tetragonal ZrSe₂ (I4₁/amd, No. 141)
functional: rVV10
density of electronic states g(E) within roughly 0.2 eV on either side of the Fermi level: 0.093 states/eV per atom
VRH shear modulus G: 29.21 GPa
VRH Young's modulus: 72.16 GPa
E − E(P21/c): 52.46 meV per atom
ν_H: 0.235
isotropic aggregate V_P: 4.067 km/s

Pt2Ag2AlAs (P4mm), +1% biaxial strain in the (100) plane, other dimensions held
functional: PBEsol
density of electronic states g(E) within roughly 0.2 eV on either side of the Fermi level: 0.556 states/eV per atom
strain energy: 2.802 meV per atom
average in-plane stress (tensile positive): 2.623 GPa

CrFePt3Ni3 (P-4m2)
functional: PBE
density of electronic states g(E) within roughly 0.2 eV on either side of the Fermi level: 1.140 states/eV per atom
electron spin polarization in an energy window around E_F: 20.76 %
max. atomic spin moment m_s: 3.124 Bohr magnetons

mitrofanovite Pt3Te4 (R-3m), +1% biaxial strain in the (0001) plane
functional: r2SCAN+rVV10
density of electronic states g(E) within roughly 0.2 eV on either side of the Fermi level: 0.311 states/eV per atom
strain energy: 2.591 meV per atom
average in-plane stress (tensile positive): 1.777 GPa